Simulation summary

formula & space group & system & functional & remark & result \\
\hline
Mn2TiO4 & P4322 & - & r2SCAN+U & without scattering by spins & κ_L along a at room temperature (BTE, r2SCAN+U) 6.90 W/mK; lattice thermal conductivity along the b axis at room temperature (BTE, r2SCAN+U) 6.90 W/mK; r²SCAN+U Boltzmann transport lattice thermal conductivity κ_lat along [001] at room temperature 7.28 W/mK; phonon thermal conductivity κ_ph in the direction where it is highest, from the Boltzmann equation with r2SCAN+U at room temperature 7.28 W/mK; average lattice thermal conductivity of the isotopically pure crystal at room temperature (BTE, r2SCAN+U) 7.04 W/mK \\
CHf2Sb & No. 194 & - & DFT (PBEsol) & - & mean atomic volume 17 A^3/atom \\
Ba3LiO21Ta3Ti5 & No. 36 & element: Ti & r2SCAN, harmonic & - & lowest Γ-point optical phonon frequency (r2SCAN, negative if imaginary) 55 cm-1; highest optical phonon frequency at the Gamma point calculated with r2SCAN without LO/TO splitting 899 cm-1; softest cell-doubling zone-boundary phonon in r2SCAN (imaginary frequencies given as negative) 47 cm-1; largest-magnitude imaginary frequency in the r2SCAN phonon spectrum (shown as negative, 0 if none) 0 cm-1; maximum phonon frequency (r2SCAN) 900 cm-1; average phonon frequency (r2SCAN) 355 cm-1 \\
Pr4Mg5Ge6 & Cmc21 & - & DFT (r2SCAN) & - & shear modulus 48 GPa; Young's modulus of elasticity 116 GPa \\
Ba2CuO7Si2 & No. 113 & - & hybrid DFT (HSE06) & - & frequency of the highest optical mode at Γ calculated with the HSE06 hybrid functional, neglecting LO–TO splitting 997 cm-1; HSE06 integrated intensity of the strongest infrared band 1902 km/mol per formula unit; volume-normalised total infrared band strength at the HSE06 level 42.08 km/mol per Å³; HSE06 IR intensity ratio I_max/ΣI 25 %; frequency ω of the mode with the highest IR intensity at the HSE06 level 898 cm-1 \\
Ge4TeS3 & P-1 & - & an optimally tuned hybrid with spin-orbit coupling & - & calculated band-gap energy 1.3 eV \\
PtSnTh & No. 216 & temperature: 600, carriers: holes, doping: 19 & DFT (r2SCAN) & - & longitudinal (P-wave) modulus fed into AMSET 178 GPa \\
CaCu5 & No. 191 & - & phonons alone in r2SCAN, at 300 K & - & electron MFP at room temperature (r²SCAN, incl. SOC correction if any) 18.1 nm; r2SCAN electron-phonon resistivity at room temperature, SOC-corrected where applicable 5.77 micro-ohm cm \\
C4HfZr3 & No. 221 & - & Eliashberg theory (on r2SCAN's linear response, with PBEsol's spin-orbit correction) & - & γ (r2SCAN, with SOC correction if any) 2.25 mJ/(mol K²); T_c (anisotropic Eliashberg, r2SCAN, any SOC correction included) 0.0 K; λ_ep 0.17; T_c from the isotropic Eliashberg equations using r2SCAN with any SOC correction applied 0.0 K; λ⟨ω²⟩ (r2SCAN, with any SOC correction) 437 meV²; Allen–Dynes logarithmic average frequency 41.1 meV \\
Zn4Te3Se & P-43m & (210) surface & DFT (r2SCAN) & - & surface energy γ 0.6 J m⁻² \\
Ga2Al4O9 & C2/m & - & DFT (r2SCAN) & - & ρ_calc 4.48 g/cm³; energy relative to competing phases 10 meV/atom; atomization energy per atom 5.93 eV per atom \\
Sr3Ga2O6 & I4/mmm & - & DFT (r2SCAN) & - & ρ_calc 5.53 g/cm³; energy relative to competing phases 16 meV/atom; atomization energy per atom 5.20 eV per atom \\